DFT results

| Compound | Space group | Method | ρλ figure of merit along the worst transport axis [×10⁻¹⁶ Ω m²] | Spin polarization P of the electric current [%] |
|---|---|---|---|---|
| Pt2ScO6 | P-31m | r²SCAN | 42.9 | -100 |